According to r²SCAN, VFe14Ge (Cmmm) has a formation energy of -0.05 eV per atom.
At the r²SCAN level, monoclinic La2IrO6 (P21/c) shows a density of 7.12 g/cm³, an energy above competing phases of -31 meV/atom and a cohesive energy of 6.03 eV/atom.